Calculated properties

Compound	Space group	Case	Functional	Remark	Result	measured
AgInZr	P63/mmc	-	HSE	-	cell volume per atom 20.5 A^3/atom	-
KNa2TlBr4	P2/m	-	HSE06+BSE	-	real part of the complex refractive index at 589 nm with excitonic effects 2.102	-
AsCdGaSe	R3m	on the lattice of CdInAsSe	DFT-LDA	-	lowest zone-centre optic mode frequency (negative when imaginary) 50.72 1/cm	-
MgSrTe2	R-3m	on the lattice of CaMgTe2	WC	-	calculated minimum direct energy gap 2.209 eV	-
CoGaS	Pmn21	on the lattice of IrGaS	GGA-PBEsol	-	DOS within ~0.2 eV of E_F 0.568 states/eV per atom	-
Ti2NiPd5	I4/mmm	-	GGA-PBEsol	-	cell volume per atom 14.0 A^3/atom	-
stannous sulfide (SnS)	Cmc21	-1.5% biaxial strain in the (001) plane	HSE	-	calculated minimum direct energy gap 1.612 eV	unstrained SnS (orthorhombic, Pnma): smallest direct gap 1.3 eV (bulk)
Zn6ZrO8	Fm-3m	-	vdW-DF2	without LO-TO splitting	ω_max(Γ) 598 1/cm	-
A15 SbV3	Pm-3n	-	AM05	-	heat of formation -0.29 eV/atom	-
BeZn3S4	P-43m	-	DFT-LDA	doubtful: it includes the strain energy of another functional's geometry	heat of formation -0.95 eV/atom	-
PS2SeTeTl	P1	-	SCAN	doubtful	CBM effective mass 0.34 m_e	-
Au2CdF8	C2/m	-	r2SCAN+rVV10+SOC	-	calculated band gap 2.12 eV	-
hexagonal zirconium(II) oxide	-	-	LAK	-	DOS within ~0.2 eV of E_F 0.021 states/eV per atom	-
ordered Si0.5Ge0.125Sn0.375	Pmm2	-	GGA-PBEsol	without LO-TO splitting	ω_max(Γ) 425 1/cm	-
ordered Zn0.75Cd0.25S0.25Se0.5Te0.25	Pm	-	r²SCAN	-	harmonic average of the effective mass of holes over crystal directions 0.266 m_e; maximum zone-centre phonon frequency ω_max of the modelled cell 272.3 1/cm; mixing enthalpy with respect to Amm2 Cd4SSe2Te and Amm2 Zn4SSe2Te 19.43 meV/atom	-
FeIn	P4/mmm	-	GGA-PBEsol	-	calculated density 9.220 g/cm3; average nearest-neighbor distance ⟨d_NN⟩ 2.713 Å; cell parameter a 3.154 Å; length of lattice vector c 3.089 Å; average distance from the Fe site to its 12 nearest neighbors 2.849 Å	-